When MgCu5Ga2 (space group P4/mmm) is calculated with DFT-r2SCAN, the average volume of magnesium atoms by Bader partitioning is 5.2 Å3, the average volume of copper atoms by Bader partitioning is 13.7 Å3 and the average volume of gallium atoms by Bader partitioning is 15.1 Å3.

We ran r2SCAN+rVV10 on sodium strontium indium chloride (NaSr2InCl6) (space group R3, rhombohedral) and found that its average volume of sodium atoms by Bader partitioning is 9.7 Å3, its average volume of strontium atoms by Bader partitioning is 19.0 Å3, its average volume of indium atoms by Bader partitioning is 32.3 Å3 and its average volume of chlorine atoms by Bader partitioning is 37.0 Å3.

When potassium manganese scandium sulfide (KMnScS3) (space group Cmcm, orthorhombic) is calculated with DFT-r2SCAN, the average volume of potassium atoms by Bader partitioning is 21.5 Å3, the average volume of manganese atoms by Bader partitioning is 12.4 Å3, the average volume of scandium atoms by Bader partitioning is 10.3 Å3 and the average volume of sulfur atoms by Bader partitioning is 31.4 Å3.

When potassium sodium lead arsenide (KNaPb2As2) (space group P3m1, trigonal) is calculated with r2SCAN+rVV10, the average volume of potassium atoms by Bader partitioning is 23.0 Å3, the average volume of sodium atoms by Bader partitioning is 10.3 Å3, the average volume of lead atoms by Bader partitioning is 37.7 Å3 and the average volume of arsenic atoms by Bader partitioning is 36.1 Å3.

When BaBiNbO6Sr (space group P222, orthorhombic) is calculated with DFT-r2SCAN, the average volume of barium atoms by Bader partitioning is 23.4 Å3, the average volume of strontium atoms by Bader partitioning is 17.2 Å3, the average volume of bismuth atoms by Bader partitioning is 17.1 Å3, the average volume of niobium atoms by Bader partitioning is 8.9 Å3 and the average volume of oxygen atoms by Bader partitioning is 14.5 Å3.

We ran r2SCAN+U on FeGe(BO3)2 (space group P-1) and found that its average volume of iron atoms by Bader partitioning is 9.5 Å3, its average volume of germanium atoms by Bader partitioning is 6.0 Å3, its average volume of boron atoms by Bader partitioning is 1.4 Å3 and its average volume of oxygen atoms by Bader partitioning is 11.9 Å3.

When Sr3N2 (space group R-3c) is calculated with DFT-r2SCAN, the average volume of strontium atoms by Bader partitioning is 20.9 Å3 and the average volume of nitrogen atoms by Bader partitioning is 25.0 Å3.

We ran DFT-r2SCAN on MgSn3 (space group Pm-3m) and found that its average volume of magnesium atoms by Bader partitioning is 8.6 Å3 and its average volume of tin atoms by Bader partitioning is 31.1 Å3.

When O4SiSr2 (space group P2_1/m, monoclinic) is calculated with DFT-r2SCAN, the average volume of strontium atoms by Bader partitioning is 16.9 Å3, the average volume of silicon atoms by Bader partitioning is 2.8 Å3 and the average volume of oxygen atoms by Bader partitioning is 16.8 Å3.

When RbKTe2 (space group P-62m) is calculated with r2SCAN+rVV10, the average volume of rubidium atoms by Bader partitioning is 31.2 Å3, the average volume of potassium atoms by Bader partitioning is 24.6 Å3 and the average volume of tellurium atoms by Bader partitioning is 56.4 Å3.

When lanthanum tin germanide (La6SnGe2) (space group Immm, orthorhombic) is calculated with DFT-r2SCAN, the average volume of lanthanum atoms by Bader partitioning is 30.0 Å3, the average volume of tin atoms by Bader partitioning is 45.1 Å3 and the average volume of germanium atoms by Bader partitioning is 29.9 Å3.

We ran r2SCAN+rVV10 on CSe2V2 (space group P-3m1, trigonal) and found that its average volume of vanadium atoms by Bader partitioning is 8.3 Å3, its average volume of carbon atoms by Bader partitioning is 11.4 Å3 and its average volume of selenium atoms by Bader partitioning is 23.2 Å3.

We ran DFT-r2SCAN on Ba2H3NO6 (space group P-62m, hexagonal) and found that its average volume of barium atoms by Bader partitioning is 23.4 Å3, its average volume of nitrogen atoms by Bader partitioning is 6.2 Å3, its average volume of hydrogen atoms by Bader partitioning is 3.2 Å3 and its average volume of oxygen atoms by Bader partitioning is 16.0 Å3.

We ran DFT-r2SCAN on magnesium palladium selenide (MgPd5Se) (space group P4/mmm, tetragonal) and found that its average volume of magnesium atoms by Bader partitioning is 5.4 Å3, its average volume of palladium atoms by Bader partitioning is 18.1 Å3 and its average volume of selenium atoms by Bader partitioning is 16.0 Å3.

When KLiTe (space group P4/nmm) is calculated with r2SCAN+rVV10, the average volume of potassium atoms by Bader partitioning is 23.4 Å3, the average volume of lithium atoms by Bader partitioning is 4.1 Å3 and the average volume of tellurium atoms by Bader partitioning is 60.8 Å3.

When rubidium potassium tin bromide (Rb2KSnBr5) (space group Cmc2_1, orthorhombic) is calculated with r2SCAN+rVV10, the average volume of rubidium atoms by Bader partitioning is 29.9 Å3, the average volume of potassium atoms by Bader partitioning is 22.8 Å3, the average volume of tin atoms by Bader partitioning is 23.5 Å3 and the average volume of bromine atoms by Bader partitioning is 41.7 Å3.

We ran r2SCAN+U on rubidium lithium cerium iodide (RbLi2CeI6) (space group R3, rhombohedral) and found that its average volume of rubidium atoms by Bader partitioning is 30.0 Å3, its average volume of lithium atoms by Bader partitioning is 4.6 Å3, its average volume of cerium atoms by Bader partitioning is 23.2 Å3 and its average volume of iodine atoms by Bader partitioning is 55.6 Å3.

When C24H38N4NiO4P2S4 (space group P-1) is calculated with r2SCAN+rVV10, the average volume of sulfur atoms by Bader partitioning is 31.9 Å3.

When CaLaMgZn intermetallic (space group P4mm, tetragonal) is calculated with DFT-r2SCAN, the average volume of calcium atoms by Bader partitioning is 16.8 Å3, the average volume of lanthanum atoms by Bader partitioning is 29.2 Å3, the average volume of magnesium atoms by Bader partitioning is 35.6 Å3 and the average volume of zinc atoms by Bader partitioning is 32.4 Å3.

We ran r2SCAN+rVV10 on rock-salt LaSe (space group Fm-3m) and found that its average volume of lanthanum atoms by Bader partitioning is 23.5 Å3 and its average volume of selenium atoms by Bader partitioning is 32.7 Å3.

When Sr4P (space group Pm-3m) is calculated with r2SCAN+rVV10, the average volume of strontium atoms by Bader partitioning is 44.3 Å3 and the average volume of phosphorus atoms by Bader partitioning is 47.7 Å3.

We ran DFT-r2SCAN on Sr3Pd2Cu intermetallic (space group Pnma, orthorhombic) and found that its average volume of strontium atoms by Bader partitioning is 22.4 Å3, its average volume of palladium atoms by Bader partitioning is 38.6 Å3 and its average volume of copper atoms by Bader partitioning is 22.4 Å3.

When bismuth iridium bromide (Bi7IrBr12) (space group R-3m, rhombohedral) is calculated with r2SCAN+rVV10, the average volume of bismuth atoms by Bader partitioning is 25.8 Å3, the average volume of iridium atoms by Bader partitioning is 25.1 Å3 and the average volume of bromine atoms by Bader partitioning is 38.1 Å3.

We ran DFT-r2SCAN on BaPtSnSi2 (space group I4mm) and found that its average volume of barium atoms by Bader partitioning is 24.6 Å3, its average volume of platinum atoms by Bader partitioning is 25.9 Å3, its average volume of tin atoms by Bader partitioning is 24.6 Å3 and its average volume of silicon atoms by Bader partitioning is 18.1 Å3.

We ran r2SCAN+rVV10 on CsKSeSnTe2 (space group P-1, triclinic) and found that its average volume of cesium atoms by Bader partitioning is 40.0 Å3, its average volume of potassium atoms by Bader partitioning is 23.6 Å3, its average volume of tin atoms by Bader partitioning is 24.8 Å3, its average volume of tellurium atoms by Bader partitioning is 53.3 Å3 and its average volume of selenium atoms by Bader partitioning is 45.8 Å3.

We ran r2SCAN+rVV10 on BaSe3Te (space group P2_1/c, monoclinic) and found that its average volume of barium atoms by Bader partitioning is 26.9 Å3, its average volume of tellurium atoms by Bader partitioning is 27.4 Å3 and its average volume of selenium atoms by Bader partitioning is 32.1 Å3.

When La8O8SeTe3 (space group P4/mmm, tetragonal) is calculated with DFT-r2SCAN, the average volume of lanthanum atoms by Bader partitioning is 20.3 Å3, the average volume of oxygen atoms by Bader partitioning is 13.7 Å3, the average volume of tellurium atoms by Bader partitioning is 43.4 Å3 and the average volume of selenium atoms by Bader partitioning is 37.9 Å3.

When Mg3Ni2Ga3 intermetallic (space group Cmcm, orthorhombic) is calculated with DFT-r2SCAN, the average volume of magnesium atoms by Bader partitioning is 6.6 Å3, the average volume of nickel atoms by Bader partitioning is 20.3 Å3 and the average volume of gallium atoms by Bader partitioning is 23.4 Å3.

We ran DFT-r2SCAN on calcium titanium nitride (Ca4TiN4) (space group P-1, triclinic) and found that its average volume of calcium atoms by Bader partitioning is 13.3 Å3, its average volume of titanium atoms by Bader partitioning is 9.0 Å3 and its average volume of nitrogen atoms by Bader partitioning is 19.7 Å3.

We ran DFT-r2SCAN on Ti3RuCu2 intermetallic (space group P4/mmm, tetragonal) and found that its average volume of titanium atoms by Bader partitioning is 10.4 Å3, its average volume of ruthenium atoms by Bader partitioning is 20.3 Å3 and its average volume of copper atoms by Bader partitioning is 17.4 Å3.

We ran DFT-r2SCAN on magnesium aluminum germanide (Mg3Al4Ge2) (space group P-62m, hexagonal) and found that its average volume of magnesium atoms by Bader partitioning is 6.8 Å3, its average volume of aluminum atoms by Bader partitioning is 18.2 Å3 and its average volume of germanium atoms by Bader partitioning is 36.5 Å3.

We ran r2SCAN+rVV10 on Cd2STe (space group P-4m2, tetragonal) and found that its average volume of cadmium atoms by Bader partitioning is 22.4 Å3, its average volume of tellurium atoms by Bader partitioning is 42.5 Å3 and its average volume of sulfur atoms by Bader partitioning is 30.8 Å3.